the C-terminated 3C-SiC(111) surface functionalized with a 1:1:1 CH$_3$/H/N monolayer at a strain of −0.5% was studied in our DFT code (r²SCAN), where its ionisation potential equals 4.75 eV and its electron affinity equals 3.07 eV.

⅔ CN + ⅓ P on the C face of 3C-SiC(111) at +1% strain was studied in VASP (HSE06), where its ionisation potential equals 10.8 eV and its electron affinity equals 8.58 eV.

Within our DFT code (r²SCAN), C-face 3C-SiC(111) terminated with 2/3 ML CN and 1/3 ML CCH under −1% strain is found to have an ionisation potential of 8.81 eV and an electron affinity of 7.16 eV.

the 1:1:1 H/I/SiH$_3$-terminated Si(111) surface (ε = −2%) was studied in VASP (HSE06), where its ionisation potential equals 4.99 eV and its electron affinity equals 4.05 eV.